First-principles data

We ran vdW-DF-cx on stannite CuZn2InS4 [I-42m] and found that its net magnetization is 0.00 μB per atom. When GeS4Zn2 [I-4, No. 82] is calculated with HSEsol, of the electrons alone, at long wavelengths, the birefringence δ is 0.001 and the index of refraction (n) is 2.351. We ran r²SCAN on As2Nd3Se [Immm, No. 71] (remark: 4f levels left out) and found that its computed E_gap is 0.00 eV. When Ag2BGaO4 [I-4, No. 82] is calculated with r²SCAN, the maximum directional lattice thermal conductivity at room temperature from the Boltzmann transport equation with r2SCAN is 1.60 W/m·K. We ran r²SCAN+rVV10 on Ti2SnO6 [P-31m] and found that its mode-averaged longitudinal polar-optical phonon energy is 84 meV. When BrSTa [F-43m, No. 216] is calculated with r²SCAN, the G is 29 GPa and the Young's modulus is 74 GPa. We ran r²SCAN on MgPd intermetallic [P4/mmm, No. 123] and found that its density is 6.93 g/cm3, its ΔE vs. competing phases is -79 meV/atom, its cohesive energy per atom is 3.62 eV/atom and its D(EF) is 0.32 per eV per atom. When Zn4(P2S6)3 [C2/m] is calculated with strained cells' stresses (r²SCAN+rVV10), the longitudinal modulus CL as entered in AMSET is 31 GPa.